bare Al(111) surface, F atom (bonded to Al of the surface) of the adsorbed product of the step WF6 → WF5* + F*, coverage 0.91 per nm² by PBEsol ΔSCF on r²SCAN+rVV10 geometries (remark: not checked against measurements; the product may have lower forms) → core-level F 1s binding-energy shift (relative to F bonded to W in gaseous WF6, after adding the adsorbate-free surface's work function) -5.48 eV